DFT results

## Ag₄SrBaGe₂Si₂ (space group Amm2, No. 38), +4.5% biaxial strain in the (001) plane
PBEsol results
calculated bandgap energy: 0.00 eV

## GaYO₃ (space group R-3c, No. 167), on the lattice of LaGaO3
r2SCAN results
calculated bandgap energy: 4.11 eV

## zinc-blende GaP
MN12-SX results
calculated bandgap energy: 2.16 eV
measured: band gap 2.27 eV (zincblende, 300 K, indirect)

## Ti5Te (space group Cmmm)
HSE06 results
calculated bandgap energy: 0.00 eV

## Ga₃Al₃P₂Bi₄ (space group P3m1, No. 156)
HSE06 results
calculated bandgap energy: 0.00 eV

## GaY₃C (space group Pm-3m, No. 221)
HSE06 results
calculated bandgap energy: 0.00 eV

## In₂Ga₄N₄SbP (space group Cm, No. 8)
HSE06 results
calculated bandgap energy: 0.00 eV

## Ga₂Li₂ScCa (space group P-3m1, No. 164), +4.5% biaxial strain in the (0001) plane, other dimensions held
PBEsol results
calculated bandgap energy: 0.00 eV

## Ni2As (space group P4/nmm), on the lattice of Cu2As
PBEsol+DMFT results
calculated bandgap energy: 0.00 eV

## Ga₃Sc₂N₅ (space group Imm2, No. 44)
HSE06 results
calculated bandgap energy: 3.66 eV

## BaSr2I6 (space group R-3m)
HISS results
calculated bandgap energy: 4.66 eV

## TaAs (space group I4₁md, No. 109), +3% shear strain between [001] and [110]
WC results
calculated bandgap energy: 0.00 eV

## In₂CoAgAu₂ (space group P-4m2, No. 115)
r2SCAN results
remark: not the ground state
calculated bandgap energy: 0.00 eV

## Pd₂CuV (space group P4/mmm, No. 123)
HSE06 results
calculated bandgap energy: 0.00 eV

## PtMoNbTi (space group F-43m, No. 216), on the lattice of TiNbMoCo
PBEsol+SOC results
calculated bandgap energy: 0.00 eV

## Ga₄InP₅ (space group R3m, No. 160), +2% uniaxial strain along [0001], other dimensions held
optB88-vdW results
calculated bandgap energy: 0.81 eV